{"formula": "3C-SiC", "sg": "F-43m", "case": "K on Si's site, charge +1, 2 unpaired electrons, no free-carrier scattering, 1e20 defects/cm³", "xc": "HSE06 (partly with r²SCAN force constants) + T-matrix and Boltzmann transport", "remark": "the same calculation in r2SCAN missed its lab check on dopants that give free carriers; leaves out scattering by the defect's spin or reorientation; may not be converged in the phonon mesh", "lattice thermal conductivity κ_L at 300 K in the mass-only approximation for defect scattering [W/m·K]": 461}